First-principles data

At the rVV10 level, Au1 Br1 I3 Sc1 (#1) shows an energy of formation of -1.1 eV/atom.
According to PET-OMat-S (machine-learned potential), Ge1 Hf1 Ru1 (#62) has an energy of formation of -0.7 eV/atom.
According to r2SCAN, TiPd2NiGe2 (P-4m2) has an energy of formation of -0.3 eV/atom.
At the MACE-MPA-0 (machine-learned potential) level, Ba1 O6 Pb1 Sn2 (#123) shows an energy of formation of -1.9 eV/atom.
At the WC level, Pb1 S3 Se2 Zn4 (#119) (remark: doubtful: it includes the strain energy of another functional's geometry) shows an energy of formation of -0.6 eV/atom.
At the HSE06 level, Hf4TiSe8Te2 (P3m1) (remark: doubtful: it includes the strain energy of another functional's geometry) shows an energy of formation of -1.4 eV/atom.
At the HSE06 level, La1 Se1 Te1 Tl1 (#187) shows an energy of formation of -1.5 eV/atom.
At the r2SCAN level, ordered Cs₀.₅Li₀.₅Hg₂Bi (#156) shows an energy of formation of -0.2 eV/atom.
According to r2SCAN, FeCo3Pd (P21/m) has an energy of formation of 0.0 eV/atom.
According to optB88-vdW, Be1 Hg3 S2 Te2 (#160) has an energy of formation of -0.2 eV/atom.
According to revTPSS, Ba2 Nb1 O6 Tl1 (#225) (remark: doubtful: it includes the strain energy of another functional's geometry) has an energy of formation of -2.4 eV/atom.
At the PBEsol level, Ba1 Cu1 La1 Mg2 (#123) shows an energy of formation of 0.0 eV/atom.
At the MACE-MPA-0 (machine-learned potential) level, Au4 Y1 Zn1 Zr2 (#166) shows an energy of formation of -0.5 eV/atom.
According to r²SCAN-L, Ti2Ni4ZnAl (P-3m1) has an energy of formation of -0.4 eV/atom.
According to r²SCAN+D3(BJ), ordered Sb₂Se₀.₅S₀.₅Te₂ (#6) has an energy of formation of -0.2 eV/atom.
According to PBEsol, BaEr2CuO5 (Immm) has an energy of formation of -2.6 eV/atom.
According to r²SCAN-L, Ag1 Co4 Ni3 (#115) (remark: doubtful: it includes the strain energy of another functional's geometry) has an energy of formation of 0.1 eV/atom.
At the PBEsol level, Ca2 O2 Se2 Zr1 (#139) shows an energy of formation of -2.5 eV/atom.
According to rev-vdW-DF2, In4 S7 Sn1 (#164) has an energy of formation of -0.6 eV/atom.
At the PBEsol level, Ba2 Mg4 Pb1 Sn3 (#115) shows an energy of formation of -0.5 eV/atom.
According to PBEsol, La1 Ni1 Ru1 Sn2 (#129) has an energy of formation of -0.5 eV/atom.
According to PBEsol+D3(BJ), Hg1 Li2 Se4 Si1 (#39) (remark: doubtful: it includes the strain energy of another functional's geometry) has an energy of formation of -0.7 eV/atom.
At the RPA@PBEsol level, Pd5 Pt1 (#12) (remark: doubtful: it includes the strain energy of another functional's geometry) shows an energy of formation of 0.0 eV/atom.
At the SevenNet-l3i5 (machine-learned potential) level, Ca2 Co2 Cu1 (#71) (remark: doubtful: it relaxed to a cell whose proportions differ from the given one's by over 8%) shows an energy of formation of 0.1 eV/atom.